Task: estimate the ωB97M-V/SMD//B3LYP-D4 with no outer waters result for [Y(C3H2O4)2(H2O)5]- (solvent: water) (square antiprismatic, singlet, ligand bound by 3 carboxyl O; ligand, in any protonation state: malonate).
Answer: intrinsic atomic orbital charge on Y 1.38 e, mean intrinsic atomic orbital charge per malonate ligand -1.48 e, mean intrinsic atomic orbital charge per water ligand 0.12 e and intrinsic atomic orbital charge on the most positive H 0.430 e